At the r2SCAN+rVV10 level, iPrOH adsorbed on a free monolayer of MoS2 (coverage 0.72 per nm², intact) shows a min. nonbonded d(H···S), H in adsorbate, S in surface of 2.81 Å.
At the r2SCAN+rVV10 level, acetic acid adsorbed on a free monolayer of WS2 (undissociated, 0.72 molecules/nm²) shows a min. nonbonded d(H···S), H in adsorbate, S in surface of 3.00 Å, a largest-magnitude change in C-O bond length on adsorption (signed) of 0.003 Å, a largest-magnitude change in C-H bond length on adsorption (signed) of 0.001 Å and a largest-magnitude change in O-H bond length on adsorption (signed) of 0.001 Å.